HSE06 gives LaY<sub>4</sub>Cu (P4/mmm) (cell parameters taken from LaY<sub>4</sub>Ag) a density of states within about 0.2 eV of the Fermi level of 1.225 states/eV per atom. LAK predicts that RuCoNiAl<sub>3</sub> (P4mm) has a density of states within about 0.2 eV of the Fermi level of 0.317 states/eV per atom. r²SCAN predicts that Ga3Al2PSb4 (R3m) has a density of states within about 0.2 eV of the Fermi level of 0.032 states/eV per atom. rMS-RPBEl gives Zr<sub>6</sub>N<sub>2</sub>O (P-31m) a density of states within about 0.2 eV of the Fermi level of 0.794 states/eV per atom. r²SCAN predicts that NbMnRuIr (F-43m) (+0.5% (111) biaxial strain) has a density of states within about 0.2 eV of the Fermi level of 0.179 states/eV per atom, a mean Fermi velocity of 5.036 10⁵ m/s, a spin polarisation near the Fermi level of -1.50 %, a largest spin moment on one atom of 4.054 μB, an energy relative to the unstrained cell of 1.052 meV/atom and a mean in-plane stress, positive in tension of 2.222 GPa. vdW-DF-cx predicts that CaAg2La (Fm-3m) has a density of states within about 0.2 eV of the Fermi level of 0.738 states/eV per atom and a mean Fermi velocity of 4.335 10⁵ m/s. optPBE-vdW predicts that Ti<sub>2</sub>RhZn (Fm-3m) has a density of states within about 0.2 eV of the Fermi level of 1.166 states/eV per atom and a mean Fermi velocity of 2.296 10⁵ m/s. PBEsol+U gives Sc<sub>3</sub>RhZn<sub>2</sub> (P4/mmm) a density of states within about 0.2 eV of the Fermi level of 0.759 states/eV per atom. GGA-PBEsol predicts that CuZnIn (F-43m) has a density of states within about 0.2 eV of the Fermi level of 0.328 states/eV per atom, a mean Fermi velocity of 12.79 10⁵ m/s, a shear modulus (Hill average) of 25.27 GPa, a Young's modulus (Hill average) of 68.79 GPa, an elastic constant C11 of 114.0 GPa and an elastic constant C12 of 66.93 GPa. GGA-PBEsol gives Ti<sub>3</sub>ZnGa<sub>3</sub>Ge<sub>2</sub> (P-62m) (cell parameters taken from Sc<sub>3</sub>ZnGa<sub>3</sub>Ge<sub>2</sub>) a density of states within about 0.2 eV of the Fermi level of 0.807 states/eV per atom. GGA-PBEsol predicts that Sc<sub>2</sub>HfCu (P4/mmm) (ε_[001] = -1%, uniaxial) has a density of states within about 0.2 eV of the Fermi level of 1.037 states/eV per atom, a mean Fermi velocity of 2.764 10⁵ m/s, an energy relative to the unstrained cell of 0.639 meV/atom and a uniaxial stress, positive in tension of -0.746 GPa. mBEEF predicts that Ta<sub>2</sub>NbAsP<sub>2</sub> (Amm2) has a density of states within about 0.2 eV of the Fermi level of 0.171 states/eV per atom. GGA-PBEsol predicts that CaLa2Ir (R3m) (at 4 GPa) has a density of states within about 0.2 eV of the Fermi level of 1.140 states/eV per atom and a mean Fermi velocity of 2.652 10⁵ m/s. r²SCAN predicts that Hf<sub>4</sub>AgZn (P4/mmm) has a density of states within about 0.2 eV of the Fermi level of 0.523 states/eV per atom, a Drude plasma energy (mean over directions) of 3.189 eV, a Drude plasma energy (in the basal plane) of 3.470 eV, a Drude plasma energy (along c) of 2.535 eV, a resistivity times mean free path, ρλ (mean over directions) of 20.62 10⁻¹⁶ Ω m² and a resistivity times mean free path, ρλ (in the basal plane) of 17.98 10⁻¹⁶ Ω m². HISS gives Ti<sub>2</sub>Co (I4/mmm) (pressurized to 4 GPa) a density of states within about 0.2 eV of the Fermi level of 0.474 states/eV per atom, a spin polarisation near the Fermi level of 22.95 % and a largest spin moment on one atom of 1.670 μB. GGA-PBEsol gives TaIrTiAl (F-43m) (remark: not the ground state) a density of states within about 0.2 eV of the Fermi level of 0.870 states/eV per atom, a mean Fermi velocity of 2.392 10⁵ m/s, a spin polarisation near the Fermi level of -3.69 %, a shear modulus (Hill average) of 81.72 GPa, a Young's modulus (Hill average) of 215.4 GPa and an elastic constant C11 of 265.2 GPa. GGA-PBEsol gives ZrFe<sub>5</sub> (F-43m) (pressurized to 5 GPa) a density of states within about 0.2 eV of the Fermi level of 0.945 states/eV per atom, a spin polarisation near the Fermi level of -25.63 % and a largest spin moment on one atom of 2.817 μB. r2SCAN+SOC predicts that PdSbAs (Pmn21) (+1.6% biaxial strain in the (001) plane, other dimensions held) has a density of states within about 0.2 eV of the Fermi level of 0.373 states/eV per atom, an energy relative to the unstrained cell of 7.764 meV/atom and a mean in-plane stress, positive in tension of 3.516 GPa. HSE06 predicts that PdSnSb<sub>2</sub> (Cmmm) has a density of states within about 0.2 eV of the Fermi level of 0.399 states/eV per atom, a mean Fermi velocity of 8.219 10⁵ m/s, a shear modulus (Hill average) of 17.80 GPa, a Young's modulus (Hill average) of 49.26 GPa, a Poisson's ratio (Hill average) of 0.384 and a longitudinal speed of sound in a polycrystal of 3.440 km/s. r²SCAN gives Au2HgGeTe4 (I-42m) a density of states within about 0.2 eV of the Fermi level of 0.110 states/eV per atom. LDA gives CaPdGa2Ge (I4mm) a density of states within about 0.2 eV of the Fermi level of 0.320 states/eV per atom. r²SCAN predicts that Mg<sub>2</sub>Y<sub>2</sub>HgAu<sub>3</sub> (I4mm) has a density of states within about 0.2 eV of the Fermi level of 0.473 states/eV per atom. v2-sregTM predicts that SrAgGaN (P4/nmm) (cell parameters taken from SrCuGaN) (remark: doubtful) has a density of states within about 0.2 eV of the Fermi level of 0.223 states/eV per atom. GGA-PBEsol predicts that CuNb2Sb3 (P-4m2) has a density of states within about 0.2 eV of the Fermi level of 0.576 states/eV per atom.